| Compound | Space group | Functional | Shear modulus (VRH average) [GPa] | VRH-averaged elastic modulus E [GPa] | Elastic stiffness c11 [GPa] | Elastic stiffness c12 [GPa] | Elastic stiffness c13 [GPa] | Elastic stiffness c33 [GPa] |
|---|---|---|---|---|---|---|---|---|
| Ba2ZrTiN4 | P4mm | PET-MAD-S 1.6 (machine-learned potential) | 49.88 | 129.1 | 168.0 | 123.4 | 64.10 | 130.4 |